First-principles data

GGA-PBEsol predicts that orthorhombic Mg-Pt-Al compound Mg5Pt6Al (#71) has a lowest zone-center optical phonon frequency (negative if imaginary) of 82.37 1/cm.